Calculated properties

Formula & System & Functional & Remark & Result \\
\hline
bare RuAl (110) substrate & surface Ru atom (bonded to 6 Al and 4 Ru, and to Cl and Al of the adsorbate; 0.1 Å above the adsorbate-free surface's top heavy atom) beside intact adsorbed AlMe2Cl, surface coverage 1.00 nm⁻² & r²SCAN ΔSCF on r²SCAN+rVV10 geometries & its lab check passed, but had no case like this; at best metastable, as a reacted form is lower & binding energy offset of the ruthenium 3d5/2 photoemission peak from the substrate's own peak 0.12 eV; Ru 3d5/2 initial-state shift vs. the substrate line 0.19 eV; final-state contribution to the Ru 3d5/2 core-level shift relative to the substrate peak -0.07 eV \\
pristine Pt(111) & Ru atom (in C10H9Ru; bonded to 10 C, and to Pt of the surface) of the adsorbed product of the step RuCp2 → C10H9Ru* + H* (RuCp2 dissociates at a C-H bond of a ring), surface coverage 0.94 nm⁻² & r²SCAN ΔSCF on r²SCAN+rVV10 geometries & not checked against measurements; the program warned about the relaxation's electronic state; the product may have lower forms; less sure for a transition metal in a compound & core-level Ru 3d5/2 binding-energy shift (relative to Ru bonded to 10 C in gaseous RuCp2, after adding the adsorbate-free surface's work function) 0.42 eV; initial-state part of the Ru 3d5/2 shift (relative to Ru bonded to 10 C in gaseous RuCp2, after adding the adsorbate-free surface's work function) 3.10 eV; final-state (screening) part of the Ru 3d5/2 shift (relative to Ru bonded to 10 C in gaseous RuCp2, after adding the adsorbate-free surface's work function) -2.68 eV \\